Computed values

r2SCAN gives the CoFeTaTiAs2(010) surface [Pmn21] (no spin) a γ_surf of 2.1 J m-2.